Computed values

According to hybrid DFT (HSE06), Mn on the Ga site next to Li in an interstitial position in wurtzite GaN (charge 0, spin 5/2, about Cs symmetry, nucleus: Mn with 4 N at 1.99 to 2.15 Å and 1 Li at 2.31 Å, part of the defect and with the most spin) (remark: not checked against measurements) has a quadrupole coupling eQVzz/h of ⁵⁵Mn of -43.5 MHz and a field-gradient asymmetry η of 0.49.
According to PBEsol on HSE06 geometries, Mn on Al's site in wurtzite AlN (space group P63mc) (charge 0, spin 2, about C3v symmetry, nucleus: Mn with 4 N at 1.91 to 1.99 Å, part of the defect and with the most spin) (remark: not checked against measurements) has a quadrupole coupling eQVzz/h of ⁵⁵Mn of 106 MHz.